crystal  theory  remark  adsorption Gibbs free energy ΔG_ads(T, p) at T = 200 °C and p = 10 Pa, harmonic approximation [eV]  adsorption Gibbs free energy ΔG_ads(T, p) at T = 300 °C and p = 10 Pa, harmonic approximation [eV]  adsorption Gibbs free energy ΔG_ads(T, p) at T = 400 °C and p = 10 Pa, harmonic approximation [eV]
CH3OH adsorbed on Mo(321)  rev-vdW-DF2  this method missed its lab check on binding energies  0.16  0.39  0.63